DFT (PBEsol) run on ordered CsCuTe0.75Se0.25 in Cm finished: minimum optical phonon frequency ω_min at the Γ point (imaginary modes negative) = 13.79 cm^-1, ε∞ (isotropic average) = 4.878, n∞ (orientational average) = 2.209